compound, space group, case, theory, remark, surface energy [J/m²]
(012) CuPd2Ti surface, No. 59, -, DFT (r2SCAN), -, 1.99
(001) CdHgTe2 surface, No. 122, -, DFT (r2SCAN), -, 0.24
(023) Al2Fe3Mn4 surface, No. 2, -, DFT (r2SCAN), perhaps lowered by a distortion, 1.87
(312) Se4TeZn5 surface, No. 82, -, DFT (r2SCAN), -, 0.39
(001) AsGaTe surface, No. 62, -, r²SCAN+rVV10, -, 0.17
(041) Al5Hf2Ni3 surface, No. 36, non-spin-polarized, DFT (r2SCAN), -, 2.01
(10-14) B2O6SnZn surface, No. 148, -, r²SCAN+rVV10, -, 1.17
(0001) Sc5Te3 surface, No. 193, -, r²SCAN+rVV10, -, 0.94
(1-20) BaHf7O16Ru surface, No. 1, -, DFT (r2SCAN), -, 1.05
(0001) HfLaO6Sb surface, No. 149, -, DFT (r2SCAN), -, 1.11
(001) CaO32Te8Zn7 surface, No. 5, -, DFT (r2SCAN), -, 0.90
(010) olivine-type LiO4ScSi surface, -, -, DFT (r2SCAN), -, 1.12
(111) AsS2 surface, No. 5, -, r²SCAN+rVV10, perhaps lowered by a distortion, 0.47
NaSrFeF6, P212121, (120) surface, DFT-PBEsol, -, 0.39
(010) O9Pb2V3 surface, No. 9, -, r²SCAN+U, -, 0.48
(20-21) GaN2Y3 surface, No. 194, -, DFT (LDA), -, 1.32